Simulation summary

formula & symmetry & functional & density of states within about 0.2 eV of the Fermi level [states/eV per atom] \\
\hline
PbSiAs$_{2}$ & R3m & PBEsol & 0.474 \\